At the DFT (PBEsol) level, Zn substituting for Cu in CoCuAl2 (space group Fm-3m, No. 225) (1 in every 8 substituted) (remark: doubtful) shows a ΔE_sub of 0.64 eV.
At the DFT (PBEsol) level, Lu substituting for Y in Y2ScAlO6 (space group P21/c, No. 14) (1 in every 8 substituted) shows a ΔE_sub of 0.25 eV.
At the r2SCAN+SOC level, Bi substituting for Te (site 4 of 5) in Hg5ZnSeTe5 (space group P1, No. 1) (1 in every 15 substituted) (remark: doubtful: it includes the strain energy of another functional's geometry) shows a ΔE_sub of 1.29 eV.
According to DFT (r2SCAN), Cl substituting for Se (next to 3 Cd and 1 Hg) in Cd3HgSe2Te2 (space group Pm, No. 6) (1 in every 8 substituted) has a ΔE_sub of -0.10 eV.
According to DFT (r2SCAN), Zr substituting for Ti in B2 BeTi (1 in every 32 substituted) has a ΔE_sub of 0.35 eV.
At the vdW-DF-C09 level, N substituting for O (3-fold site) in La2PbSnO6 (space group R3, No. 146) (1 in every 24 substituted) (remark: doubtful: it includes the strain energy of another functional's geometry) shows a ΔE_sub of 4.31 eV.
According to r2SCAN+rVV10, vanadium substituting for Al (site 2 of 2) in D022 NbAl3 (1 in every 27 substituted) has a ΔE_sub of 1.54 eV.
At the DFT (LDA) level, Sb substituting for Ge (site 1 of 5) in Ge5Si7 (space group Pm) (1 in 10) shows a ΔE_sub of 1.00 eV.